Crystal & Space group & System & Theory & Remark & Result \\
\hline
GeSi$_{2}$ & #8 & uniaxially strained by +1.5% along [001], zero transverse strain & DFT-PBE & - & computed smallest valence-to-conduction band gap at the same k-point 0.448 eV \\
ordered InSe$_{0.5}$S$_{0.5}$ & - & two-dimensional structure & DFT-PBEsol & without LO-TO splitting & maximum zone-center phonon frequency (no LO-TO splitting) 276 1/cm \\